Simulation summary

| crystal | space group | case | method | remark | result |
|---|---|---|---|---|---|
| Al12 Cr1 | Im-3 | - | r2SCAN | - | lattice constant a 7.454 Å; density 3.013 g/cm³; mean distance to the nearest neighbour 2.652 Å; shortest distance between two atoms 2.652 Å |
| Ag4 As3 Ba2 Sb1 | P-4m2 | neutral arsenic vacancy (V_As) (4-fold site), 30-atom cell, μi = μi(pure element) | PBEsol | - | formation energy 0.50 eV |
| In3GaAl2AsSb5 | P1 | - | HSE06 | - | formation energy -0.28 eV/atom |
| In1 La2 Zn2 | P4/mbm | (100) surface, d_slab = 10.8 Å | r²SCAN+SOC | - | surface energy 0.97 J/m2 |
| Ag2 Sr1 Te2 | P-3m1 | (11-20) surface, d_slab = 9.3 Å | HISS | - | ionization energy 5.10 eV |
| Cl1 H1 O1 Rb2 | P21/m | (010) surface, d_slab = 8.8 Å | r2SCAN | - | ionization energy 4.92 eV |
| Al3 Ge2 Mg3 Pd1 | P-62m | - | WC | - | volume 17.6 Å³/atom |
| O1 Rb2 | R-3m | - | HSE06 | - | theoretical smallest direct gap 1.680 eV |
| Cu2 Ge2 U1 | I4/mmm | (100) surface, d_slab = 4.0 Å | r2SCAN | - | net magnetic moment 0.60 μB/atom |
| Au6 La5 Sr1 | Cmmm | (100) surface, d_slab = 7.9 Å | PBEsol | - | density of states within about 0.2 eV of the Fermi level 0.824 states/eV per atom |
| Na2MnSnBr6 | R3 | neutral Br-on-Sn antisite, 40-atom cell | r2SCAN | doubtful | net spin moment of the cell 17 μB; largest spin moment on one atom 4.547 μB |
| TbAl2Ge2 | P-3m1 | - | HISS | doubtful: the run may have ended in a false, metastable or unconverged electronic or spin state | density of states within about 0.2 eV of the Fermi level 0.792 states/eV per atom; spin polarisation near the Fermi level -80.91 % |